{"formula": "monoclinic Sr₂ZnBiP (001)", "sg": "P2₁/m", "case": "terminated by Sr over Bi", "xc": "r2SCAN+rVV10", "specific surface energy [J/m²]": 0.63}
{"formula": "tetragonal Nb₅GaSb₂ (100)", "sg": "I4/mcm", "case": "terminated by Nb over Sb", "xc": "r2SCAN", "specific surface energy [J/m²]": 1.76}